* rhombohedral TiNb$_{2}$Ru$_{4}$Al [R$\bar{3}$m, #166], Pb on the Al site, 1 out of 4: rVV10 density of states within about 0.4 eV of the Fermi level 0.739 states/eV per atom
* cubic ZrNi$_{4}$Ga [F$\bar{4}$3m, #216], neutral Ga on the Zr site, cell size N$_{atoms}$ = 24: r²SCAN+SOC density of states within about 0.4 eV of the Fermi level 0.718 states/eV per atom
* trigonal RbKNaSb [P$\bar{3}$m1, #164]: GGA-PBEsol theoretical band gap 0.39 eV
* Ir3CoSi2 [Pmc21]: GGA-PBEsol energy of formation -0.49 eV/atom
* AgZnVO4, (100) film, about 8 Å thick, with S for the outermost O: HISS theoretical band gap 3.07 eV
* monoclinic IrSn$_{4}$ [C2/m, #12], neutral H at an interstitial site, cell size N$_{atoms}$ = 30: r²SCAN largest shift of a host atom 0.192 Å
* hexagonal Sc$_{10}$Sb$_{3}$Te$_{3}$ [P$\bar{6}$2m, #189], In on the Sc site (next to 3 Sb, 2 Sc and 3 Te), 1 out of 20: mBEEF (remark: doubtful: it includes the strain energy of another functional's geometry) substitution energy 1.49 eV
* tetragonal Fe$_{4}$Rh$_{5}$Cu [P4/mmm, #123]: HISS net moment 1.91 μB/atom
* RbK5P2 [P3m1], (11-20) surface, 5.7 Å film: vdW-DF-cx electron affinity 0.60 eV
* Rb2MgI4 [I4/mmm]: GGA-PBEsol elastic constant C44 2.62 GPa, highest zone-centre vibration of the computed cell 190.7 cm⁻¹, Poisson's ratio (Hill average) 0.330, longitudinal speed of sound in a polycrystal 2.327 km/s, transverse speed of sound in a polycrystal 1.173 km/s, elastic Debye temperature 112.2 K
* rhombohedral Cr$_{2}$ZnC [R$\bar{3}$m, #166], (11$\bar{2}$0) surface, 4.2 Å thin film: GGA-PBEsol work function 4.07 eV
* orthorhombic AuAg$_{4}$Al [Cmmm, #65]: GGA-PBEsol volume 16.4 Å³/atom
* tetragonal Rb$_{3}$O$_{4}$F [I4/mmm, #139], (100) surface, 10.1 Å thin film: LDA work function 3.77 eV
* orthorhombic Hf$_{2}$Ta$_{2}$C$_{3}$N [Pmmm, #47], neutral Ta on the Hf site (next to 4 C and 2 N), 32-atom supercell, referenced to the pure elements: PET-MAD-S 1.6 (machine-learned potential) defect formation energy 1.21 eV
* rock-salt zinc(II) oxide [Fm$\bar{3}$m, #225], Ca on the Zn site, 3.7% Ca doping: HSE06 lattice constant a 4.294 Å, mean distance from the doped site to its 6 nearest neighbours 2.251 Å, change in volume per atom 1.390 %
* monoclinic Nb$_{4}$Cr$_{2}$RuPd [Pm, #6]: rMS-RPBEl density of states within about 0.4 eV of the Fermi level 0.804 states/eV per atom, spin polarisation near the Fermi level -0.03 %, largest spin moment on one atom 1.858 μB